Simulation summary

HfN4TaW2 (#25), Pmm2-type order, 22% pairs of dissimilar atoms
functional: rSCAN
remark: doubtful: it includes the strain energy of another functional's geometry
energy relative to the Pmm2 ordering with 44% unlike pairs: 56.08 meV/atom